Computed values

compound; space group; theory; remark; conduction-band effective mass [m_e]
CaCd2ZnSe4; R3m, rhombohedral; rMGGAC; -; 0.19
ordered Ga0.5Al0.5Sb; P2/m, monoclinic; TASK; -; 0.16
Cs2AlF5; P4/mmm, tetragonal; WC; -; 0.61
LaMoN3; Pmc21, orthorhombic; DFT (LDA); -; 1.26
PbCdSnS3; P3m1, trigonal; DFT-r2SCAN; -; 0.27
BeCa2O3; Imm2, orthorhombic; mBEEF; -; 0.82
AgMg2AlS4; I-42m, tetragonal; WC; -; 0.23
TaV3O10; P1, triclinic; DFT-r2SCAN; doubtful; 3.05
Cs2H6GeO6; R-3, rhombohedral; optPBE-vdW; -; 0.43
ordered SiTe1.5S0.5; Cm, monoclinic; r2SCAN+D3(BJ); -; 0.53
BaZn2O3; Immm, orthorhombic; DFT-r2SCAN; -; 0.32
InGa2SbAs2; Cm, monoclinic; DFT-r2SCAN; doubtful: the gap is so narrow that the bands may be inverted; 0.02